When zeta-Mn₂N is calculated with r2SCAN+DMFT at 600 K, the DMFT fractional weight of one magnetic ion species in the states at the poorer gap edge is 0.00 % and the DMFT lasting moment m averaged over the Mn sites is 3.23 μ_B.
We ran PBEsol+DMFT at 600 K on BaFeF₄ in Cmc2₁ and found that its DMFT fractional weight of one magnetic ion species in the states at the poorer gap edge is 92 %.
We ran r2SCAN+DMFT at 600 K on NiSeO₄ in Cmcm and found that its DMFT fractional weight of one magnetic ion species in the states at the poorer gap edge is 0.00 %.
We ran PBEsol+DMFT at 600 K on KFeF4 in Cmcm and found that its DMFT fractional weight of one magnetic ion species in the states at the poorer gap edge is 51 %.
When Fe₂SiO₄ in Pnma is calculated with PBEsol+DMFT at 600 K, the DMFT fractional weight of one magnetic ion species in the states at the poorer gap edge is 0.00 %.